Computed values

| Crystal | Space group | Case | Functional | Remark | Result |
|---|---|---|---|---|---|
| LaNbO4 (lanthanum niobate) | C2/c | temperature: 600 | Boltzmann equation in PET-MAD, on a structure that the potential relaxed and DFT didn't | - | average κ_L at 600 K (MLIP, BTE) 1.89 W m-1 K-1; largest eigenvalue of the κ_l tensor at 600 K (MLIP + BTE) 2.20 W m-1 K-1; lowest directional lattice thermal conductivity at 600 K from the Boltzmann transport equation with a machine-learning interatomic potential 1.51 W m-1 K-1; max-to-min anisotropy ratio of the phonon thermal conductivity at 600 K from BTE calculations with a machine-learned force field 1.46; average isotopically pure lattice thermal conductivity at 600 K (BTE, machine-learning potential) 1.89 W m-1 K-1; phonon ⟨Γ/ω⟩ at 600 K (MLIP, BTE) 6.94 % |
| Sr3Al2Si3O12 | Ia-3d | temperature: 600 | Boltzmann equation in PET-MAD, on a structure that the potential relaxed and DFT didn't | - | average κ_L at 600 K (MLIP, BTE) 3.80 W m-1 K-1; largest eigenvalue of the κ_l tensor at 600 K (MLIP + BTE) 3.80 W m-1 K-1; lowest directional lattice thermal conductivity at 600 K from the Boltzmann transport equation with a machine-learning interatomic potential 3.80 W m-1 K-1; max-to-min anisotropy ratio of the phonon thermal conductivity at 600 K from BTE calculations with a machine-learned force field 1.00; average isotopically pure lattice thermal conductivity at 600 K (BTE, machine-learning potential) 3.81 W m-1 K-1; phonon ⟨Γ/ω⟩ at 600 K (MLIP, BTE) 2.68 % |
| Ca3Cr2Si3O12 | Ia-3d | temperature: 600 | Boltzmann equation in PET-OMat, on a structure that the potential relaxed and DFT didn't | without scattering by spins | average κ_L at 600 K (MLIP, BTE) 4.17 W m-1 K-1; largest eigenvalue of the κ_l tensor at 600 K (MLIP + BTE) 4.17 W m-1 K-1; lowest directional lattice thermal conductivity at 600 K from the Boltzmann transport equation with a machine-learning interatomic potential 4.17 W m-1 K-1; max-to-min anisotropy ratio of the phonon thermal conductivity at 600 K from BTE calculations with a machine-learned force field 1.00; average isotopically pure lattice thermal conductivity at 600 K (BTE, machine-learning potential) 4.18 W m-1 K-1; a-axis lattice thermal conductivity at 600 K (BTE, machine-learned potential) 4.17 W m-1 K-1 |